crystal & case & method & remark & result \\
\hline
gaseous Mo(OOH)Cl4 & - & ωB97M-V//ωB97X-D3(BJ) & - & ground-state multiplicity 2 \\
gaseous MnMe2⁻ & anion of: dimethylmanganese & ωB97M-V//ωB97X-D3(BJ) & - & ground-state multiplicity 5 \\
gaseous SbS2⁻ & anion of: antimony disulfide & ωB97M-V//ωB97X-D3(BJ) & - & ground-state multiplicity 1 \\
gaseous Al(C5Me5)Me⁻ & rearranged, anion of: methyl(pentamethylcyclopentadienyl)aluminium & ωB97M-V//ωB97X-D3(BJ) & - & ground-state multiplicity 1 \\
gaseous RuF3Cl & name: chlorotrifluororuthenium & ωB97M-V//ωB97X-D3(BJ) & a ground state's spin is unsure & ground-state multiplicity 5 \\
gaseous SnO(OH)⁺ & rearranged, cation of: hydroxooxotin & ωB97M-V//ωB97X-D3(BJ) & - & ground-state multiplicity 1 \\
gaseous MnO2Cl⁻ & anion of: chlorodioxomanganese & ωB97M-V//ωB97X-D3(BJ) & a ground state's spin is unsure & ground-state multiplicity 4 \\
gaseous Mo(OH)4 & - & ωB97M-V//PBE0-D3(BJ) & - & spin multiplicity of the ground state 3 \\
gaseous C2H⁺ & cation of: ethynyl radical & ωB97M-V//ωB97X-D3(BJ) & - & ground-state multiplicity 3 \\
gaseous NbBr2⁺ & cation of: niobium dibromide & ωB97M-V//ωB97X-D3(BJ) & - & ground-state multiplicity 3 \\
gaseous V(SH)2 & name: bis(sulfanyl)vanadium & ωB97M-V//ωB97X-D3(BJ) & - & ground-state multiplicity 4 \\
gaseous Mg(allyl)⁻ & anion of: (allyl)magnesium & ωB97M-V//ωB97X-D3(BJ) & - & ground-state multiplicity 1 \\
gaseous W(CO)2(NH3)⁺ & cation of: amminedicarbonyltungsten & ωB97M-V//ωB97X-D3(BJ) & - & ground-state multiplicity 4 \\
gaseous RuF3 & - & ωB97M-V//PBE0-D3(BJ) & - & spin multiplicity of the ground state 4 \\
gaseous Ir(C5Me5)⁺ & cation of: (pentamethylcyclopentadienyl)iridium & ωB97M-V//ωB97X-D3(BJ) & - & ground-state multiplicity 2 \\
gaseous Ru(PhEt) & name: (ethylbenzene)ruthenium & ωB97M-V//ωB97X-D3(BJ) & - & ground-state multiplicity 3 \\